Computed values

At the transition-state theory on PBE0-D3(BJ) level, the gas-phase reaction Se(OEt)2 → Se(OH)(OEt) + C2H4 (remark: not checked against measurements) shows a lg(k∞/s⁻¹) at T = 200 °C of -12.4, a lg(k∞/s⁻¹) at T = 300 °C of -7.8 and a lg(k∞/s⁻¹) at T = 400 °C of -4.5.
At the transition-state theory on r2SCAN-D4//PBE0-D3(BJ) level, the gas-phase reaction Si(NHEt)(OMe)3 → SiH(OMe)3 + HN=CHMe (remark: not checked against measurements) shows a lg(k∞/s⁻¹) at T = 200 °C of -20.5, a lg(k∞/s⁻¹) at T = 300 °C of -14.6 and a lg(k∞/s⁻¹) at T = 400 °C of -10.5.
According to transition-state theory on r2SCAN-D4//PBE0-D3(BJ), the gas-phase reaction TaF4(OtBu) → TaF4(OH) + Me2C=CH2 (remark: not checked against measurements) has a lg(k∞/s⁻¹) at T = 200 °C of -1.0, a lg(k∞/s⁻¹) at T = 300 °C of 1.7 and a lg(k∞/s⁻¹) at T = 400 °C of 3.6.
According to transition-state theory on CCSD(T)//ωB97M-V, the gas-phase reaction BEt3 → BHEt2 + C2H4 (remark: not checked against measurements) has a lg(k∞/s⁻¹) at T = 200 °C of -3.5, a lg(k∞/s⁻¹) at T = 300 °C of -0.6 and a lg(k∞/s⁻¹) at T = 400 °C of 1.4.
According to transition-state theory on CCSD(T)//PBE0-D3(BJ), the gas-phase reaction BCl2(NiPr2) → BHCl2 + iPrN=CMe2 (remark: not checked against measurements) has a lg(k∞/s⁻¹) at T = 200 °C of -10.4, a lg(k∞/s⁻¹) at T = 300 °C of -6.2 and a lg(k∞/s⁻¹) at T = 400 °C of -3.2.
According to transition-state theory on PBE0-D3(BJ), the gas-phase reaction SiH3(CH2tBu) → SiH2 + neopentane (remark: not checked against measurements) has a lg(k∞/s⁻¹) at T = 200 °C of -17.1, a lg(k∞/s⁻¹) at T = 300 °C of -11.7 and a lg(k∞/s⁻¹) at T = 400 °C of -7.9.
According to transition-state theory on ωB97M-V//PBE0-D3(BJ), the gas-phase reaction Sr(NMe2)2 → SrH(NMe2) + MeN=CH2 (remark: not checked against measurements; the saddle lies below the separated products) has a lg(k∞/s⁻¹) at T = 200 °C of 1.9, a lg(k∞/s⁻¹) at T = 300 °C of 5.0 and a lg(k∞/s⁻¹) at T = 400 °C of 6.5.
According to transition-state theory on ωB97M(2)//PBE0-D3(BJ), the gas-phase reaction Si(NHiPr)(OMe)3 → SiH(OMe)3 + HN=CMe2 (remark: not checked against measurements) has a lg(k∞/s⁻¹) at T = 200 °C of -21.5, a lg(k∞/s⁻¹) at T = 300 °C of -15.5 and a lg(k∞/s⁻¹) at T = 400 °C of -11.2.
At the transition-state theory on CCSD(T)//PBE0-D3(BJ) level, the gas-phase reaction InH2(OEt) → InH3 + MeCHO (remark: not checked against measurements) shows a lg(k∞/s⁻¹) at T = 200 °C of 0.4, a lg(k∞/s⁻¹) at T = 300 °C of 2.6 and a lg(k∞/s⁻¹) at T = 400 °C of 4.2.
According to transition-state theory on ωB97M(2)//PBE0-D3(BJ), the gas-phase reaction Al(NHMe)3 → AlH(NHMe)2 + HN=CH2 (remark: not checked against measurements) has a lg(k∞/s⁻¹) at T = 200 °C of -8.6, a lg(k∞/s⁻¹) at T = 300 °C of -4.8 and a lg(k∞/s⁻¹) at T = 400 °C of -2.2.
According to transition-state theory on r2SCAN-D4//PBE0-D3(BJ), the gas-phase reaction Y(OEt)3 → YH(OEt)2 + MeCHO (remark: not checked against measurements; the saddle lies below the separated products) has a lg(k∞/s⁻¹) at T = 200 °C of -8.2, a lg(k∞/s⁻¹) at T = 300 °C of -3.4 and a lg(k∞/s⁻¹) at T = 400 °C of 0.0.
At the transition-state theory on ωB97M-V//PBE0-D3(BJ) level, the gas-phase reaction BCl2(NHiPr) → BHCl2 + HN=CMe2 (remark: not checked against measurements) shows a lg(k∞/s⁻¹) at T = 200 °C of -11.3, a lg(k∞/s⁻¹) at T = 300 °C of -7.0 and a lg(k∞/s⁻¹) at T = 400 °C of -4.0.
According to transition-state theory on CCSD(T)//PBE0-D3(BJ), the gas-phase reaction SnH3(NHMe) → SnH2 + MeNH2 (remark: not checked against measurements) has a lg(k∞/s⁻¹) at T = 200 °C of -8.2, a lg(k∞/s⁻¹) at T = 300 °C of -4.5 and a lg(k∞/s⁻¹) at T = 400 °C of -1.8.
At the transition-state theory on CCSD(T)//PBE0-D3(BJ) level, the gas-phase reaction Ge(OiPr)2 → Ge(OH)(OiPr) + propene (remark: not checked against measurements) shows a lg(k∞/s⁻¹) at T = 200 °C of -15.1, a lg(k∞/s⁻¹) at T = 300 °C of -10.1 and a lg(k∞/s⁻¹) at T = 400 °C of -6.5.
According to transition-state theory on PBE0-D3(BJ), the gas-phase reaction Ge(NEtMe)2 → Ge(NHMe)(NEtMe) + C2H4 (remark: not checked against measurements) has a lg(k∞/s⁻¹) at T = 200 °C of -17.1, a lg(k∞/s⁻¹) at T = 300 °C of -11.7 and a lg(k∞/s⁻¹) at T = 400 °C of -7.9.
At the transition-state theory on r2SCAN-D4//PBE0-D3(BJ) level, the gas-phase reaction Sn(OEt)4 → SnH(OEt)3 + MeCHO (remark: not checked against measurements) shows a lg(k∞/s⁻¹) at T = 200 °C of -6.0, a lg(k∞/s⁻¹) at T = 300 °C of -2.6 and a lg(k∞/s⁻¹) at T = 400 °C of -0.1.